When the Y2SnS5(010) surface (Imm2, #44) is calculated with r2SCAN (remark: may be polar), the surface formation energy is 1.16 J/m2. When the LiMgGa(101) surface (Pnma, #62) is calculated with r2SCAN (remark: perhaps lowered by a distortion), the surface formation energy is 0.78 J/m2. We ran r²SCAN+rVV10 on the ZnIn22SnO32(02-21) surface (R3m, #160) and found that its surface formation energy is 0.62 J/m2. We ran r²SCAN+rVV10 on the (110) surface of Be2TeSe (I-42d) and found that its surface formation energy is 0.62 J/m2. We ran r2SCAN on the Zn5Ga12O2N14(010) surface (Pnnm, #58) and found that its surface formation energy is 1.04 J/m2. We ran r²SCAN+rVV10 on the NF3(100) surface (P2_13, #198) and found that its surface formation energy is 0.06 J/m2. We ran r²SCAN+rVV10 on the CsAsTe(201) surface (P-42_1c, #114) and found that its surface formation energy is 0.26 J/m2. We ran r²SCAN+rVV10 on the YPdSi2(001) surface (Cmcm, #63) and found that its surface formation energy is 1.52 J/m2. When the LaBi2Te4I(11-20) surface (R3m, #160) is calculated with r²SCAN+rVV10, the surface formation energy is 0.57 J/m2. We ran r2SCAN on the K4MgS3(11-2) surface (C2/m, #12) and found that its surface formation energy is 0.30 J/m2. We ran r²SCAN+rVV10 on the (110) surface of Cs2TlSb3As4 (P212121) and found that its surface formation energy is 0.18 J/m2. We ran r2SCAN on the BeGeAs2(102) surface (I-42d, #122) and found that its surface formation energy is 0.97 J/m2.